Calculations on frohbergite (FeTe₂) (1.5 GPa) with PBEsol (remark: without LO-TO splitting) yield a highest Γ-point phonon frequency of 284 cm⁻¹.
Calculations on Cd2SnSiSb4 (space group I-42m) with MACE-MPA-0 (machine-learned potential) (remark: without LO-TO splitting) yield a highest Γ-point phonon frequency of 279 cm⁻¹.
Calculations on Ga₄AlN₄As (space group I4̄m2, No. 119) (10 GPa) with SevenNet-0 (machine-learned potential) (remark: doubtful: it relaxed to a cell whose proportions differ from the given one's by over 8%; without LO-TO splitting) yield a highest Γ-point phonon frequency of 661 cm⁻¹.
Calculations on the Rh-Cu-Al compound RhCuAl₂ (space group P4/mmm, No. 123) with optPBE-vdW (remark: without LO-TO splitting) yield a highest Γ-point phonon frequency of 314 cm⁻¹.
Calculations on SnTaNbO₆ (tin tantalum niobium oxide) (space group Cm, No. 8) (under biaxial strain of -1% in the (001) plane) with SevenNet-l3i5 (machine-learned potential) (remark: without LO-TO splitting) yield a highest Γ-point phonon frequency of 800 cm⁻¹.
With PBEsol, we obtain for the Mn-Fe-Pd-Ni compound Mn₂Fe₂PdNi (space group P2/m, No. 10) (remark: doubtful; without LO-TO splitting) a highest Γ-point phonon frequency of 316 cm⁻¹.
With r2SCAN, we obtain for CdGaAlSSe₃ (space group P1, No. 1) (under biaxial strain of +2% in the (001) plane) (remark: without LO-TO splitting) a highest Γ-point phonon frequency of 411 cm⁻¹.
With r2SCAN+D3(BJ), we obtain for Ti₃S₃SeTe₂ (space group P31m, No. 157) (remark: without LO-TO splitting) a highest Γ-point phonon frequency of 360 cm⁻¹.
With LDA, we obtain for SrPdSb (strontium palladium antimonide) (space group P6̄m2, No. 187) (remark: without LO-TO splitting) a highest Γ-point phonon frequency of 204 cm⁻¹.
Calculations on SrPdSn₂Si (strontium palladium tin silicide) (space group I4mm, No. 107) with HSE12s (remark: without LO-TO splitting) yield a highest Γ-point phonon frequency of 319 cm⁻¹.
With r2SCAN+D3(BJ), we obtain for ordered AuBr₀.₅I₀.₅ (space group P4̄2₁m, No. 113) (under uniaxial strain of +1% in the [110] direction) (remark: without LO-TO splitting) a highest Γ-point phonon frequency of 228 cm⁻¹.
Calculations on the W-Ru-Co-Ni compound WRuCoNi (space group Pmmm, No. 47) (biaxially strained by +3% in the (001) plane, cell otherwise fixed) with r2SCAN (remark: without LO-TO splitting) yield a highest Γ-point phonon frequency of 237 cm⁻¹.